Simulation summary

According to HISS, YRhAl5 (P4/mmm) has a density of states within about 0.4 eV of the Fermi energy of 0.217 states/eV per atom, a shear modulus (VRH average) of 76.14 GPa, a VRH-averaged elastic modulus E of 184.1 GPa, a single-crystal elastic constant C11 of 214.1 GPa, a single-crystal elastic constant C12 of 43.24 GPa and a single-crystal elastic constant C13 of 54.00 GPa.
At the PET-OMat-S (machine-learned potential) level, a neutral vacancy on the Al sublattice (VAl) in MnIrCoAl (F-43m) (relative to the pure elements, supercell of 32 atoms) shows a formation energy E_f of 3.8 eV.
At the r²SCAN+D4 level, ordered Cd0.2Hg0.4Zn0.4Se(100) (I-4m2) (8.3 Å slab) shows an electron affinity (EA) of 4.4 eV.
At the HSE06 level, Ga5AlP6 (Pmm2) shows a theoretical widest DOS gap near the Fermi level EF of 2.279 eV and a theoretical highest occupied to lowest unoccupied eigenvalue gap of 2.279 eV.
According to MACE-MPA-0 (machine-learned potential), PtCu2Al2 (P3m1) has a heat of formation of -0.5 eV/atom.
At the r2SCAN level, a (110) thin film of La5CS4 (~13 Å thick ({210} of the parent cubic lattice)) shows a workfunction of 2.3 eV.
According to WC, CoPt5 (P-62m) has a total magnetic moment per atom of 0.6 μB per atom.
According to optB88-vdW, a neutral vacancy on the Bi sublattice (VBi) in LaBiO3 (R-3) (relative to the pure elements, supercell of 30 atoms) (remark: doubtful: it includes the strain energy of another functional's geometry) has a formation energy E_f of 4.7 eV.
According to r²SCAN+SOC, Ti substituting for V (site 3 of 3) in Hf2Ta2V3C7 (R3m) (11.1% Ti) has a density of states within about 0.4 eV of the Fermi energy of 0.354 states/eV per atom.
According to HLE17, L10 AuCu (P4/mmm) has a density of states within about 0.2 eV of the Fermi energy of 0.259 states/eV per atom.
At the r2SCAN level, Ti5ReMo2 (Pmm2) shows an incompressibility of 158 GPa.
At the HSE06 level, a free-standing 2D crystal of scandium oxide bromide shows an electron affinity (EA) of 3.3 eV.
According to HISS, Cd substituting for Pb (site 2 of 7) in Pb7Se3Te4 (Cm) (1 in 21) has a theoretical widest DOS gap near the Fermi level EF of 0.961 eV and a theoretical highest occupied to lowest unoccupied eigenvalue gap of 0.961 eV.
At the r2SCAN level, Mg7PdC4 (Amm2) (intermediate pair configuration) shows a minimum distance between the two palladium atoms of 3.724 Å.
At the PET-OMat-S (machine-learned potential) level, Li2NiIn (F-43m) shows a heat of formation of -0.2 eV/atom.
At the r²SCAN+D3(BJ) level, a neutral vacancy on the N sublattice (VN) (next to 1 B) in Ga2BN3 (Imm2) (supercell of 30 atoms) shows a total spin magnetic moment of the cell of 1 μ_B and a largest single-site spin moment (m_max) of 0.222 μ_B.
According to r2SCAN, a Zn substitutional (ZnAl) in hexagonal close-packed aluminium (1/48 substitution) (remark: doubtful) has a substitution energy of 0.1 eV.
At the MS0 level, a (100) thin film of La2ScGe2 (about 8 Å thick, orientation given in the ordered crystal's axes, with lutetium in place of the outermost lanthanum) shows a workfunction of 3.2 eV.
At the PBEsol level, Sc substituting for Ni in NiO (R-3m) (1 in 14) (remark: doubtful: the moment doesn't fit the electron count, so bands are partly filled on this k-mesh) shows a total spin magnetic moment of the cell of 1.781 μ_B and a largest single-site spin moment (m_max) of 1.291 μ_B.
At the optB88-vdW level, ZrV4Ru5(110) (P4/mmm) (6.3 Å slab) (remark: doubtful: it includes the strain energy of another functional's geometry) shows a surface energy of 2.5 J/m2.
At the LDA level, monoclinic yttrium sesquioxide shows a theoretical widest DOS gap near the Fermi level EF of 3.928 eV and a theoretical highest occupied to lowest unoccupied eigenvalue gap of 3.928 eV. Experimentally, Y2O3 (cubic, Ia-3) has a band gap of 5.6 eV.
At the HSE06 level, Sc2IrCo(110) (Fm-3m) (6.7 Å slab) shows a theoretical energy gap of 0.0 eV.
At the r2SCAN level, an In atom occupying a Cu lattice site (InCu) (site 1 of 2) in luzonite Cu3AsS4 (1/12 substitution) shows a density of states within about 0.4 eV of the Fermi energy of 0.278 states/eV per atom.
According to PBEsol, ScGa11Ge6O30 (P1) (remark: doubtful: the cell isn't fully relaxed) has an orientationally averaged effective hole mass (harmonic average) of 2.205 m₀, a shear modulus (VRH average) of 61.31 GPa, a VRH-averaged elastic modulus E of 163.3 GPa, a maximum zone-centre phonon frequency ω_max of the modelled cell of 849.7 1/cm, a mixing energy relative to Sc2GeO5 and Ga2GeO5 in the C2/c structure of 7.279 meV/atom and a Poisson's ratio (Voigt–Reuss–Hill average) of 0.332.
At the PBEsol level, LaRh2CoGa4(11-20) (R-3m) (4.2 Å slab) shows a workfunction of 3.9 eV.
According to HSE06, the (11-20) surface of MgZn2P2 (P-3m1) (9.8 Å film) has a mean NN distance of 2.451 Å, an extent of the slab's atomic coordinates along the surface normal of 8.168 Å and a minimum interatomic distance of 2.389 Å.
At the r2SCAN level, the (11-20) surface of MgTlO6I (P312) (10.4 Å film) shows a surface energy of 1.3 J/m2.
According to PET-OMat-S (machine-learned potential), CaCo4Sn6 (I-42m) (remark: without LO-TO splitting) has an ω_max(Γ) of 256 1/cm.
At the OFR2 level, a neutral N-on-As antisite defect (NAs) in Ti3AsN (Cmcm) (relative to the pure elements, supercell of 30 atoms) (remark: doubtful: it includes the strain energy of another functional's geometry) shows a formation energy E_f of 1.0 eV.
At the HSE06 level, SrO3(100) (Aea2) (11.7 Å slab) shows a surface energy of 0.5 J/m2.
At the HSE06+D3(BJ) level, indium gallium zinc oxide (R3m) shows a theoretical lowest direct bandgap of 2.963 eV. Measurements on InGaZnO4 (R-3m) find a band gap of 3.5 eV (single crystal).
At the mBEEF level, ordered Sr0.5Ca0.5Se2 (P4/nbm) shows a heat of formation of -1.5 eV/atom.